compound  symmetry  method  calculated onset above band gap [eV]  onset of direct absorption at 10 per μm [eV]  direct absorption at 589 nm [per μm]  efficiency of an ideal solar cell 0.5 μm thick by direct absorption [%]
Na₂CeYTe₄  P2/m, No. 10  r2SCAN+rVV10 shifted to the HSE06 gap  1.05  3.53  0.57  8.8